Nb5Si (Cmmm)
functional: r2SCAN
plasma frequency ω_p: 3.65 eV
root mean square (RMS) electron velocity on the Fermi surface: 3.49 ×10⁵ m/s
electrical resistivity times electron MFP: 14.2 ×10⁻¹⁶ Ω m²
plasma frequency along the direction where it is lowest: 3.32 eV
ω_p,max: 4.22 eV
resistivity scaling figure of merit ρλ for the best axis: 11.2 ×10⁻¹⁶ Ω m²

Mo2Ru3Ga (P4/mmm)
functional: r2SCAN
plasma frequency ω_p: 6.55 eV
root mean square (RMS) electron velocity on the Fermi surface: 5.30 ×10⁵ m/s
electrical resistivity times electron MFP: 6.56 ×10⁻¹⁶ Ω m²
plasma frequency along the direction where it is lowest: 4.62 eV
ω_p,max: 7.32 eV
resistivity scaling figure of merit ρλ for the best axis: 5.22 ×10⁻¹⁶ Ω m²

Cu4La5Zn (P4/mmm, tetragonal)
functional: r2SCAN
plasma frequency ω_p: 4.63 eV
root mean square (RMS) electron velocity on the Fermi surface: 5.05 ×10⁵ m/s
electrical resistivity times electron MFP: 12.9 ×10⁻¹⁶ Ω m²
plasma frequency along the direction where it is lowest: 4.09 eV
ω_p,max: 4.88 eV
resistivity scaling figure of merit ρλ for the best axis: 11.5 ×10⁻¹⁶ Ω m²

As2NbNiSr (I-4m2, tetragonal)
functional: r2SCAN
plasma frequency ω_p: 2.37 eV
root mean square (RMS) electron velocity on the Fermi surface: 2.54 ×10⁵ m/s
electrical resistivity times electron MFP: 23.6 ×10⁻¹⁶ Ω m²
plasma frequency along the direction where it is lowest: 1.82 eV
ω_p,max: 2.60 eV
resistivity scaling figure of merit ρλ for the best axis: 20.5 ×10⁻¹⁶ Ω m²

Ag3In3Sr (Pmmn, orthorhombic)
functional: r2SCAN
plasma frequency ω_p: 4.52 eV
root mean square (RMS) electron velocity on the Fermi surface: 7.81 ×10⁵ m/s
electrical resistivity times electron MFP: 19.9 ×10⁻¹⁶ Ω m²
plasma frequency along the direction where it is lowest: 3.85 eV
ω_p,max: 5.31 eV
resistivity scaling figure of merit ρλ for the best axis: 14.0 ×10⁻¹⁶ Ω m²

As2CaRhRu (I-4m2, tetragonal)
functional: r2SCAN
plasma frequency ω_p: 4.07 eV
root mean square (RMS) electron velocity on the Fermi surface: 5.60 ×10⁵ m/s
electrical resistivity times electron MFP: 17.2 ×10⁻¹⁶ Ω m²
plasma frequency along the direction where it is lowest: 3.94 eV
ω_p,max: 4.33 eV
resistivity scaling figure of merit ρλ for the best axis: 15.5 ×10⁻¹⁶ Ω m²

AsCaFRh (P4/nmm, tetragonal)
functional: r2SCAN
plasma frequency ω_p: 3.22 eV
root mean square (RMS) electron velocity on the Fermi surface: 3.87 ×10⁵ m/s
electrical resistivity times electron MFP: 20.5 ×10⁻¹⁶ Ω m²
plasma frequency along the direction where it is lowest: 0.24 eV
ω_p,max: 3.94 eV
resistivity scaling figure of merit ρλ for the best axis: 13.7 ×10⁻¹⁶ Ω m²

InRu4Sn6 (I-42m, tetragonal)
functional: r2SCAN
plasma frequency ω_p: 1.75 eV
root mean square (RMS) electron velocity on the Fermi surface: 1.99 ×10⁵ m/s
electrical resistivity times electron MFP: 36.1 ×10⁻¹⁶ Ω m²
plasma frequency along the direction where it is lowest: 1.18 eV
ω_p,max: 1.98 eV
resistivity scaling figure of merit ρλ for the best axis: 29.0 ×10⁻¹⁶ Ω m²

ordered Hf0.5Ti1.5Zn (P4mm, tetragonal)
functional: r2SCAN
plasma frequency ω_p: 3.72 eV
root mean square (RMS) electron velocity on the Fermi surface: 3.14 ×10⁵ m/s
electrical resistivity times electron MFP: 12.0 ×10⁻¹⁶ Ω m²
plasma frequency along the direction where it is lowest: 3.01 eV
ω_p,max: 4.03 eV
resistivity scaling figure of merit ρλ for the best axis: 10.3 ×10⁻¹⁶ Ω m²

B10Nd2Ni (Pbam, orthorhombic)
functional: r2SCAN
plasma frequency ω_p: 3.08 eV
root mean square (RMS) electron velocity on the Fermi surface: 4.75 ×10⁵ m/s
electrical resistivity times electron MFP: 26.8 ×10⁻¹⁶ Ω m²
plasma frequency along the direction where it is lowest: 2.64 eV
ω_p,max: 3.29 eV
resistivity scaling figure of merit ρλ for the best axis: 23.3 ×10⁻¹⁶ Ω m²

Pu (P21/m, monoclinic)
functional: r2SCAN
plasma frequency ω_p: 2.26 eV
root mean square (RMS) electron velocity on the Fermi surface: 1.59 ×10⁵ m/s
electrical resistivity times electron MFP: 17.8 ×10⁻¹⁶ Ω m²
plasma frequency along the direction where it is lowest: 1.98 eV
ω_p,max: 2.64 eV
resistivity scaling figure of merit ρλ for the best axis: 12.4 ×10⁻¹⁶ Ω m²

LaAg2Sn (Fm-3m)
functional: r2SCAN
plasma frequency ω_p: 5.27 eV
root mean square (RMS) electron velocity on the Fermi surface: 7.78 ×10⁵ m/s
electrical resistivity times electron MFP: 14.2 ×10⁻¹⁶ Ω m²

Ba2La3N6Np (C2/m, monoclinic)
functional: r2SCAN
plasma frequency ω_p: 1.63 eV
root mean square (RMS) electron velocity on the Fermi surface: 2.18 ×10⁵ m/s
electrical resistivity times electron MFP: 45.4 ×10⁻¹⁶ Ω m²
plasma frequency along the direction where it is lowest: 1.06 eV
ω_p,max: 2.06 eV
resistivity scaling figure of merit ρλ for the best axis: 30.7 ×10⁻¹⁶ Ω m²

NiPd2Zn3 (P-3m1, trigonal)
functional: r2SCAN
plasma frequency ω_p: 6.24 eV
root mean square (RMS) electron velocity on the Fermi surface: 6.42 ×10⁵ m/s
electrical resistivity times electron MFP: 8.96 ×10⁻¹⁶ Ω m²
plasma frequency along the direction where it is lowest: 6.23 eV
ω_p,max: 6.25 eV
resistivity scaling figure of merit ρλ for the best axis: 8.71 ×10⁻¹⁶ Ω m²

BaCu3 (Pmmn, orthorhombic)
functional: r2SCAN
plasma frequency ω_p: 4.01 eV
root mean square (RMS) electron velocity on the Fermi surface: 5.68 ×10⁵ m/s
electrical resistivity times electron MFP: 19.4 ×10⁻¹⁶ Ω m²
plasma frequency along the direction where it is lowest: 2.13 eV
ω_p,max: 4.93 eV
resistivity scaling figure of merit ρλ for the best axis: 14.0 ×10⁻¹⁶ Ω m²

Al2Fe (Cmcm, orthorhombic)
functional: r2SCAN
plasma frequency ω_p: 4.46 eV
root mean square (RMS) electron velocity on the Fermi surface: 6.68 ×10⁵ m/s
electrical resistivity times electron MFP: 18.2 ×10⁻¹⁶ Ω m²
plasma frequency along the direction where it is lowest: 3.65 eV
ω_p,max: 4.93 eV
resistivity scaling figure of merit ρλ for the best axis: 13.8 ×10⁻¹⁶ Ω m²